First-principles data

| compound | system | functional | remark | Co 2p3/2 BE shift from the substrate signal [eV] |
|---|---|---|---|---|
| clean Co(0001) surface | surface Co atom (bonded to H and 9 Co, and to P of the adsorbate; 0.1 Å above the adsorbate-free surface's top heavy atom) beside intact adsorbed PH3, coverage 1.19 per nm² | RPBE ΔSCF on r2SCAN+rVV10 geometries | its lab check passed, but had no case like this; at best metastable, as a reacted form is lower; about the mean of a spin-split line | 0.03 |